Calculated properties

r²SCAN+D4 run on Au2Cs4PAs (Amm2, no. 38) finished: hole effective mass m_h* harmonically averaged over directions = 0.907 m_e
SevenNet-0 (machine-learned potential) run on SnIn (P4/mmm, no. 123), ε_[100] = -1%, uniaxial finished: wavenumber of the lowest-lying optical phonon at the Brillouin zone centre (negative if imaginary) = 18.45 cm⁻¹
WC run on Al2CuAsS2 (I-4m2, no. 119) finished: calculated minimum direct band gap = 0.847 eV
HSE06+D3 run on ZnSiS3 (R-3, no. 148) finished: calculated band gap = 2.7 eV
HSE06 run on Ru4WTi3 (P4/mmm, no. 123) finished: calculated band gap = 0.0 eV
HSEsol run on SnCu4Au (F-43m, no. 216) finished: bulk modulus = 130 GPa
r²SCAN run on MgSc2Pd3 (P4/mmm), +3.6% uniaxial strain along [110], other dimensions held (remark: without LO-TO splitting) finished: ω_max(Γ) = 268 cm⁻¹
SCAN+rVV10 run on Ir3CoSb4Te4 (R3, no. 146), -1.2% biaxial strain parallel to (0001) finished: V/N = 21 Å^3/atom
r²SCAN run on GaCuCl4 (I-4, no. 82) (remark: doubtful: it relaxed to a cell whose proportions differ from the given one's by over 8%; without LO-TO splitting) finished: ω_max(Γ) = 357 cm⁻¹
r²SCAN run on PtRu (P4/mmm, no. 123) finished: V/N = 14 Å^3/atom
rev-vdW-DF2 run on ordered Sr1.75Ca0.25P (R3m, no. 160) finished: DOS within ~0.4 eV of E_F = 0.526 states/eV per atom, ω_max(Γ) of the simulation cell = 260.3 cm⁻¹, alloy formation enthalpy from the R-3m parent compounds Sr2P and Ca2P = 1.814 meV/atom
HISS run on RhSi2 (Fm-3m, no. 225) (remark: without LO-TO splitting) finished: ω_max(Γ) = 300 cm⁻¹